We ran HSE06 on Ca on Al's site next to a vacancy of Al in wurtzite AlN (P63mc) (remark: the host may rearrange around Ca_Al–v_Al(-1); Ca_Al–v_Al can rearrange into a lower defect) and found that its trap level E_t − E_v (-/2-) is 2.51 eV and its trap depth E_c − E_t (-/2-) is 3.08 eV.
When the Sr(Hf)-F(O) complex in ZrHfO4 (Pc, No. 7) (ordered arrangement of the alloy atoms) is calculated with PBE0 (remark: the host may rearrange around F_O–Sr_Hf(+2); the host may rearrange around F_O–Sr_Hf(+1)), the trap level E_t − E_v (2+/+) is 0.94 eV.
We ran r2SCAN+rVV10 with HSE06 band edges on an Al(Zn) center in Zn4CdTe4Se (Imm2, No. 44) (Wyckoff position 4d (0, 0.4, 0.03)) and found that its trap level E_t − E_v (+/0) is 2.01 eV and its trap depth E_c − E_t (+/0) is 0.02 eV.
When Al on Hf's site next to Ta on Hf's site in HfO2 (Pca21) is calculated with HSE06 (remark: some electrons of Al_Hf–Ta_Hf(-3) may be the host's own), the trap level E_t − E_v (2-/3-) is 5.35 eV and the trap depth E_c − E_t (2-/3-) is 0.73 eV.
When an O(Sb) center in AgBa2Sb (Fm-3m, No. 225) is calculated with HSE06, the trap level E_t − E_v (+/0) is 0.28 eV and the trap depth E_c − E_t (+/0) is 0.20 eV.
We ran DD-RSH-CAM on a N(Se) center in Ba2AsSe3Br (Pnma, No. 62) (8d site (0.21, 0.0, 0.42)) and found that its trap level E_t − E_v (+/0) is 0.34 eV, its trap depth E_c − E_t (+/0) is 2.83 eV, its trap level E_t − E_v (0/-) is 1.57 eV and its trap depth E_c − E_t (0/-) is 1.61 eV.
When Te on As's site next to interstitial H in zinc-blende AlAs (F-43m) is calculated with HSE06 (remark: Te_As–H_i(+2) is lower with its parts further apart), the trap level E_t − E_v (2+/0) is 0.40 eV and the trap depth E_c − E_t (2+/0) is 1.69 eV.
We ran r2SCAN+rVV10 with HSE06 band edges on a Mg(Sc) center in ScI3 (R-3, No. 148) (remark: further charges may be stable) and found that its trap level E_t − E_v (0/-) is 0.66 eV and its trap depth E_c − E_t (0/-) is 2.38 eV.